First-principles data

At the r2SCAN+rVV10 level, 6-atom Zn nanocluster on adsorbate-free beta-Si3N4(0001) (lowest-energy isomer identified, without surface reaction) (remark: this method missed its lab check; the intact adatom is only metastable; the surface is metastable, as it has a lower form; the flat form isn't level) shows a binding energy per atom against isolated adatoms (positive if bound) of 0.14 eV and an energy to detach one atom as an isolated adatom of -0.02 eV. According to r2SCAN+rVV10, Pt_3 on Mo(110)-(2×1)-O (0.5 ML, threefold hollow sites) (most stable isomer identified, with any surface reaction) (remark: this method missed its lab check; may include a change of the surface itself; it reacts with the surface, and a lower structure may well be missing) has a binding energy per atom against isolated adatoms (positive if bound) of 0.45 eV. According to RPBE, Re cluster with 4 atoms on Ag(111) (lowest-energy isomer identified, without surface reaction) (remark: the same calculation in r2SCAN+rVV10 missed its lab check) has a binding energy per atom against isolated adatoms (positive if bound) of 2.62 eV, an energy to detach one atom as an isolated adatom of 3.94 eV, an energy per atom relative to the bulk metal of 2.98 eV, a binding energy per atom against free atoms (positive if bound) of 4.07 eV and an energy to split into adsorbed clusters of 2 and 2 atoms of 4.56 eV. At the PBEsol level, a 2-atom tantalum nucleus on the surface of monolayer MoSe2 (lowest-energy isomer identified, without surface reaction) (remark: the same calculation in r2SCAN+rVV10 missed its lab check; rests on an intact structure that is metastable against reacting with the surface; the flat form isn't level) shows a binding energy per atom against isolated adatoms (positive if bound) of 1.30 eV, an energy to detach one atom as an isolated adatom of 2.61 eV, an energy per atom relative to the bulk metal of 4.79 eV and a binding energy per atom against free atoms (positive if bound) of 4.15 eV. At the RPBE level, Fe cluster with 6 atoms on Ti(0001) (lowest-energy isomer identified, without surface reaction) (remark: the same calculation in r2SCAN+rVV10 missed its lab check; a larger cell may hold a lower, longer shape; the slab's magnetism may be an artefact; its magnetic state differs between methods) shows a binding energy per atom against isolated adatoms (positive if bound) of 0.19 eV, an energy to detach one atom as an isolated adatom of 0.14 eV, an energy per atom relative to the bulk metal of 0.22 eV, a binding energy per atom against free atoms (positive if bound) of 4.04 eV and an energy to split into adsorbed clusters of 4 and 2 atoms of 0.38 eV. At the PBEsol level, a 4-atom W cluster on bare rutile TiO2(110) (lowest form found, unreacted with the surface) (remark: the same calculation in r2SCAN+rVV10 missed its lab check; rests on an intact structure that is metastable against reacting with the surface; depends on the slab's thickness) shows a binding energy per atom against isolated adatoms (positive if bound) of 1.79 eV, an energy to detach one atom as an isolated adatom of 3.13 eV and an energy to split into adsorbed clusters of 2 and 2 atoms of 3.29 eV. According to rev-vdW-DF2, a 5-atom niobium cluster supported on monolayer HfS2 in the 1T phase (lowest-energy isomer identified, without surface reaction) (remark: the same calculation in r2SCAN+rVV10 missed its lab check) has a binding energy per atom against isolated adatoms (positive if bound) of 0.34 eV and an energy per atom relative to the bulk metal of 1.78 eV. At the RPBE level, a 2-atom Bi cluster on Al(111) (lowest form found, unreacted with the surface) (remark: the same calculation in r2SCAN+rVV10 missed its lab check) shows a binding energy per atom against isolated adatoms (positive if bound) of -0.11 eV, an energy to detach one atom as an isolated adatom of -0.23 eV and a binding energy per atom against free atoms (positive if bound) of 2.41 eV. At the RPBE level, Nb_3 cluster on the clean Ta-terminated θ-TaN(0001) surface (lowest-energy isomer identified, without surface reaction) (remark: the same calculation in r2SCAN+rVV10 missed its lab check) shows a binding energy per atom against isolated adatoms (positive if bound) of 0.43 eV, an energy to detach one atom as an isolated adatom of 0.44 eV, an energy per atom relative to the bulk metal of 0.35 eV and a binding energy per atom against free atoms (positive if bound) of 6.04 eV. At the RPBE level, a 4-atom Sn cluster on bare RuO2(110) (lowest form found, unreacted with the surface) (remark: the same calculation in r2SCAN+rVV10 missed its lab check; the slab's magnetism may be an artefact; a cluster changed between flat and heaped in this method; the heaped form may be barely stable, or a saddle) shows a binding energy per atom against isolated adatoms (positive if bound) of -0.24 eV, an energy to detach one atom as an isolated adatom of -0.18 eV and a binding energy per atom against free atoms (positive if bound) of 3.05 eV. At the r2SCAN+rVV10 level, a 4-atom Ni cluster on TiN(111), with a full layer of F in the places of the next N (lowest form found, unreacted with the surface) (remark: this method missed its lab check; rests on an intact structure that is metastable against reacting with the surface; an idealized termination) shows a binding energy per atom against isolated adatoms (positive if bound) of 1.05 eV, an energy to detach one atom as an isolated adatom of 2.20 eV, an energy per atom relative to the bulk metal of 2.57 eV, a binding energy per atom against free atoms (positive if bound) of 2.28 eV and an energy to split into adsorbed clusters of 2 and 2 atoms of 3.46 eV. According to rev-vdW-DF2, Fe_4 on one layer of hexagonal BN (h-BN) (lowest-energy isomer identified, without surface reaction) (remark: the same calculation in r2SCAN+rVV10 missed its lab check) has a binding energy per atom against isolated adatoms (positive if bound) of 1.99 eV, an energy to detach one atom as an isolated adatom of 2.83 eV, an energy per atom relative to the bulk metal of 2.75 eV, a binding energy per atom against free atoms (positive if bound) of 2.28 eV and an energy to split into adsorbed clusters of 2 and 2 atoms of 2.92 eV. According to HSE06+D3(BJ)//r2SCAN+rVV10, Fe_4/α-cristobalite SiO2(101) with 4.9 single Si–OH groups per nm² (lowest-energy isomer identified, without surface reaction) (remark: the same calculation in r2SCAN+rVV10 missed its lab check; may include a change of the surface itself; rests on an intact structure that is metastable against reacting with the surface) has a binding energy per atom against isolated adatoms (positive if bound) of 0.82 eV, a binding energy per atom against free atoms (positive if bound) of 1.40 eV and an energy to split into adsorbed clusters of 2 and 2 atoms of 2.36 eV. According to HSE06+D3(BJ)//r2SCAN+rVV10, adsorbed Pd cluster of size n = 6 on an isolated MoS2 monolayer with a 1/16 fraction of S vacancies in its top S plane (lowest-energy isomer identified, without surface reaction) (remark: the same calculation in r2SCAN+rVV10 missed its lab check; each separated part has a vacancy of its own) has a binding energy per atom against isolated adatoms (positive if bound) of -1.35 eV and an energy to split into adsorbed clusters of 4 and 2 atoms of -0.79 eV. According to PBEsol, a 4-atom Zn cluster on bare Si(100), with buckled dimers (p(2×2)) (lowest form found, unreacted with the surface) (remark: the same calculation in r2SCAN+rVV10 missed its lab check) has a binding energy per atom against isolated adatoms (positive if bound) of 0.11 eV, an energy per atom relative to the bulk metal of 0.09 eV, a binding energy per atom against free atoms (positive if bound) of 1.49 eV and an energy to split into adsorbed clusters of 2 and 2 atoms of 0.09 eV. According to RPBE, a 2-atom Zn cluster on bare tetragonal W2N(001), of the β-Mo2N type (lowest form found, unreacted with the surface) (remark: the same calculation in r2SCAN+rVV10 missed its lab check; the surface is metastable, as it has a lower form) has a binding energy per atom against isolated adatoms (positive if bound) of -0.22 eV, an energy to detach one atom as an isolated adatom of -0.44 eV, an energy per atom relative to the bulk metal of -0.12 eV and a binding energy per atom against free atoms (positive if bound) of 0.86 eV. According to r2SCAN+rVV10, Pd_5 on W(110)-(2×1)-O (0.5 ML, threefold hollow sites) (lowest-energy isomer identified, without surface reaction) (remark: this method missed its lab check; a larger cell may hold a lower, longer shape; rests on an intact structure that is metastable against reacting with the surface; the flat form isn't level) has a binding energy per atom against isolated adatoms (positive if bound) of -0.27 eV, an energy to detach one atom as an isolated adatom of -0.27 eV, a binding energy per atom against free atoms (positive if bound) of 3.95 eV and an energy to split into adsorbed clusters of 3 and 2 atoms of -1.89 eV. At the PBEsol level, a 4-atom Sb cluster on bare RuAl(110) (lowest form found, unreacted with the surface) (remark: the same calculation in r2SCAN+rVV10 missed its lab check) shows a binding energy per atom against isolated adatoms (positive if bound) of 0.04 eV, an energy to detach one atom as an isolated adatom of 0.13 eV, a binding energy per atom against free atoms (positive if bound) of 4.65 eV and an energy to split into adsorbed clusters of 2 and 2 atoms of 0.00 eV. According to r2SCAN+rVV10, a 5-atom In cluster on the bare GaAs(110) surface (lowest-energy isomer identified, without surface reaction) (remark: this method missed its lab check; a larger cell may hold a lower, longer shape) has a binding energy per atom against isolated adatoms (positive if bound) of 0.34 eV, an energy to detach one atom as an isolated adatom of 0.57 eV, a binding energy per atom against free atoms (positive if bound) of 2.41 eV and an energy to split into adsorbed clusters of 3 and 2 atoms of 0.76 eV. At the r2SCAN+rVV10 level, a cluster of 2 titanium atoms on a clean NiSi(010) surface, orientation given in Pnma with b the shortest axis (most stable isomer identified, with any surface reaction) (remark: this method missed its lab check; may include a change of the surface itself; it reacts with the surface, and a lower structure may well be missing; the thin slab distorts; the surface is metastable, as it has a lower form) shows a binding energy per atom against isolated adatoms (positive if bound) of 0.15 eV and an energy per atom relative to the bulk metal of -0.92 eV. According to RPBE, a 3-atom Rh cluster on bare IrO2(110) (lowest form found, unreacted with the surface) (remark: the same calculation in r2SCAN+rVV10 missed its lab check; may include a change of the surface itself; a much lower form may have been missed; the heaped form may be barely stable, or a saddle; the thin slab distorts) has a binding energy per atom against isolated adatoms (positive if bound) of 0.46 eV, an energy to detach one atom as an isolated adatom of 0.27 eV, an energy per atom relative to the bulk metal of 1.37 eV and a binding energy per atom against free atoms (positive if bound) of 3.62 eV. At the rev-vdW-DF2 level, Pd_3 on hydroxylated m-HfO2(-111) (2.3 terminal and 2.3 bridging OH groups per nm²) (lowest-energy isomer identified, without surface reaction) (remark: the same calculation in r2SCAN+rVV10 missed its lab check) shows a binding energy per atom against isolated adatoms (positive if bound) of -0.17 eV, an energy to detach one atom as an isolated adatom of -0.16 eV, an energy per atom relative to the bulk metal of 1.82 eV and a binding energy per atom against free atoms (positive if bound) of 2.20 eV. According to r2SCAN+rVV10, a 3-atom Ru cluster on bare monoclinic WO3(001) (lowest form found, unreacted with the surface) (remark: this method missed its lab check) has a binding energy per atom against isolated adatoms (positive if bound) of 0.43 eV, an energy per atom relative to the bulk metal of 2.64 eV and a binding energy per atom against free atoms (positive if bound) of 4.03 eV. According to RPBE, a 3-atom Re cluster on the bare NiAl(110) surface (lowest-energy isomer identified, without surface reaction) (remark: the same calculation in r2SCAN+rVV10 missed its lab check) has a binding energy per atom against isolated adatoms (positive if bound) of 1.26 eV, an energy to detach one atom as an isolated adatom of 2.20 eV, an energy per atom relative to the bulk metal of 2.43 eV and a binding energy per atom against free atoms (positive if bound) of 4.61 eV.